Q: What does HSE06 give for the (010) surface plane of ordered GaAs0.5Sb0.5 [Pmn2_1, #31] (16.7 Å film)?
A: The theoretical Eg (direct) is 1.052 eV.
In the lab, bulk GaAs0.5Sb0.5 (alloy, F-43m) shows a band gap of 0.81 eV.

Task: estimate the HSE06 result for the (010) surface plane of ordered Mg0.5Zn0.5Te [Pna2_1, #33] (4.4 Å film).
Answer: mean nearest-neighbour distance 2.621 Å, vertical distance between the film's topmost and bottommost nuclei 2.778 Å and shortest interatomic contact 2.583 Å

Task: estimate the HSE06 result for In2AlP3 [P3m1].
Answer: theoretical largest gap near EF 2.026 eV and theoretical energy gap between occupied and unoccupied states 2.026 eV

Task: estimate the HSE06 result for CsCuF3 [I4/mcm] (remark: doubtful: it includes the strain energy of another functional's geometry).
Answer: ΔEf -2.08 eV per atom

Task: estimate the PBEsol+SOC result for L10 FePt [P4/mmm].
Answer: theoretical VBM–CBM gap 0.00 eV

Q: What does LDA give for Cu2Pd3O8 [Imm2, #44]?
A: The average DOS within approximately ±0.4 eV of the Fermi level is 0.426 states/eV per atom.

Task: estimate the HSE06 result for the (11-20) surface plane of TaVB4 [P6/mmm, #191] (4.6 Å film) (remark: doubtful: it includes the strain energy of another functional's geometry).
Answer: surface energy 3.16 J/m²

Task: estimate the HSE06 result for In5GaAl3As9 [P1, #1] (far pair).
Answer: a-axis length 9.346 Å, unit-cell parameter b 11.07 Å, length of lattice vector c 11.07 Å and minimum Ga–Ga separation 7.122 Å